Calculated properties

rhombohedral chromium(III) sulfide [R3̄, no. 148] by r2SCAN+rVV10 → ΔEf -1.06 eV atom⁻¹; vs lab value: Cr2S3 (phase not stated): formation enthalpy = -110 kcal/mol, or -0.954 eV/atom (298 K)
Au₂ZrY [Fm3̄m, no. 225] by PBEsol → ΔEf -0.62 eV atom⁻¹